First-principles data

Task: estimate the MACE-MPA-0 (machine-learned potential) result for full-Heusler VFe$_{2}$Al.
Answer: bulk modulus 221 GPa

Q: What does r2SCAN+D4 give for BiSe (P21/c)?
A: The density of states within about 0.2 eV of the Fermi level is 0.359 states/eV per atom.

Task: estimate the HSE06@PBE result for Ta2O5 (Pmm2).
Answer: calculated band gap 3.9 eV
Experimentally, Ta2O5 (phase not stated) has a band gap of 4.0 eV.

Task: estimate the GGA-PBE result for Hf$_{4}$Mo$_{2}$BN (P-3m1).
Answer: volume 16 Å³/atom

Task: estimate the GGA-PBEsol result for Cu$_{2}$Se (copper selenide) (Pn-3m).
Answer: elastic constant C11 61.21 GPa, elastic constant C12 59.54 GPa and elastic constant C44 -1.23 GPa

Task: estimate the GGA-PBEsol result for V13Ni3 (P4/mmm).
Answer: volume 12 Å³/atom

Q: What does GGA-PBE give for In$_{4}$N$_{3}$As (Amm2) (+1% biaxial strain parallel to (010))?
A: The density of states within about 0.2 eV of the Fermi level is 0.124 states/eV per atom, the energy relative to the unstrained cell is 1.678 meV/atom and the mean in-plane stress, positive in tension is 1.495 GPa.

Q: What does rigid-ion Morse (force field) give for Ba$_{2}$SnTiO$_{6}$ (barium tin titanium oxide) (P4/mmm) (under uniaxial strain of -0.5% in the [100] direction)?
A: The energy relative to the unstrained cell is 0.191 meV/atom and the uniaxial stress, positive in tension is -0.911 GPa.

Q: What does PET-OMat-S (machine-learned potential) give for W$_{4}$TaN$_{5}$ (tungsten tantalum nitride) (I4/m) (at a pressure of 3 GPa)?
A: The volume is 11 Å³/atom.

Task: estimate the GGA-PBE result for ordered NaTa$_{0.5}$Nb$_{0.5}$O$_{3}$ (P4/mmm) (remark: without LO-TO splitting).
Answer: highest zone-center phonon frequency 856 cm-1

Q: What does LDA give for AuInSe$_{2}$ (gold indium selenide) (I4/mcm)?
A: The density is 9.211 g/cm³, the mean distance to the nearest neighbour is 2.717 Å, the lattice constant a is 7.170 Å, the lattice constant c is 6.588 Å and the mean distance from the Au site to its 14 nearest neighbours is 3.248 Å.

Task: estimate the RPBE result for ordered Sc$_{0.5}$In$_{0.5}$N (C2/m) (-2.25% biaxial strain parallel to (001)).
Answer: hole mass (harmonic mean over directions) 0.533 m_e